| Crystal | Symmetry | Method | Remark | Result |
|---|---|---|---|---|
| Mn₅Pt₄Au | P4/mmm | PBEsol | not the ground state | bulk modulus 172 GPa |
| Pb₂CuWO₆ | Fm3̄m | r2SCAN | - | density of states within about 0.2 eV of the Fermi level 0.209 states/eV per atom; spin polarisation near the Fermi level -100 %; largest spin moment on one atom 0.683 μB |
| Ba₂ScAuO₆ | Fm3̄m | PBEsol | doubtful | electron effective mass 0.49 m_e |
| Ba₃Li₃CdAu₄ | Cm | WC | doubtful: it includes the strain energy of another functional's geometry | formation energy -0.56 eV/atom |